| Crystal | Case | Functional | Remark | Result |
|---|---|---|---|---|
| Si0.5Ge0.5(100)-(2×1):Cl with one Cl per dimer atom | O atom (bonded to Ru, and to Si of the surface; one of 2 alike) of intact adsorbed RuO4, coverage 0.82 per nm² | r2SCAN+rVV10 | one random arrangement of the alloy; at best metastable, as a reacted form is lower; a bond of the surface opens | bond length O-Ru 1.91 Å; bond length O-Si (to the surface) 1.69 Å; height above the adsorbate-free surface's top heavy atom -0.2 Å |
| clean Ir(111) | O atom (in O3Ru; bonded to Ru) of the adsorbed product of the step RuO4 → RuO3* + O*, coverage 0.98 per nm² | r2SCAN+rVV10 | the product may have lower forms | bond length O-Ru 1.67 Å; height above the adsorbate-free surface's top heavy atom 3.5 Å |